Simulation summary

| formula | symmetry | system | functional | result |
|---|---|---|---|---|
| Pb7S3Se3Te | Cm | - | HSE12+SOC | calculated widest gap in the density of states around E_F 0.343 eV; calculated gap between the highest occupied and lowest unoccupied levels 0.343 eV |
| Pd3Al | P4/mbm | - | DFT-PBEsol | mean density of states in a window of roughly ±0.4 eV centred on E_F 0.599 states/eV per atom |
| Ga7P2Sb5 | Cm | Sn substitutional on Ga (Sn_Ga) (site 1 of 7), substitution level 1/21 | PET-OMat-S (machine-learned potential) | ΔE_sub 0.74 eV |
| Ba2Sr4TiO8 | I4/mmm | - | DFT (r2SCAN) | volume per atom 18.1 Å3/atom |
| Ca2CdAsSb(100) slab | Cmc2_1 | 4.4 Å thin film | PET-MAD-S 1.6 (machine-learned potential) | surface energy σ 0.74 J/m2 |
| NbCrSi(10-10) slab | P-62m | 5.7 Å thin film | hybrid DFT (HSE06) | net spin moment 0.53 μB/atom |
| Mn2TiS4(010) slab | Cm | 6.4 Å thin film | HSE12 | net spin moment 1.29 μB/atom |
| MgCdO2 | Pmmn | neutral O vacancy (V_O) (next to 4 Cd and 2 Mg), 32-atom host supercell | r2SCANh | calculated widest gap in the density of states around E_F 2.326 eV; calculated gap between the highest occupied and lowest unoccupied levels 2.326 eV |
| BaPt2CuGa4(10-10) slab | R-3m | 3.7 Å thin film | rev-vdW-DF2 | mean density of states in a window of roughly ±0.2 eV centred on E_F 0.575 states/eV per atom |
| PbBiSbO6 | P312 | - | MACE-MPA-0 (machine-learned potential) | formation enthalpy -1.34 eV/atom |
| Zn6Se5Te(10-10) slab | P31m | 6.0 Å thin film | PET-OMAD-S (machine-learned potential) | surface energy σ 0.36 J/m2 |
| Pt3Ni4 | R-3m | - | PET-OMat-S (machine-learned potential) | bulk modulus K 216 GPa |
| V3Ru2Ga2 | R-3m | - | PET-OMAD-S (machine-learned potential) | elastic modulus C44 63.44 GPa; Hill-averaged Poisson ratio 0.333; isotropic aggregate V_P 5.874 km/s; isotropic aggregate V_S 2.942 km/s; Θ_D (elastic) 414.8 K |
| BeZnS2 | Pmn21 | - | PET-OMat-S (machine-learned potential) | bulk modulus K 78 GPa |
| TiNbCo6 | Fm-3m | neutral H interstitial (H_i), 32-atom host supercell | TM | mean density of states in a window of roughly ±0.4 eV centred on E_F 0.985 states/eV per atom |
| Y2Pd6B | P4/mmm | - | r2SCAN+SOC | mean density of states in a window of roughly ±0.4 eV centred on E_F 0.351 states/eV per atom |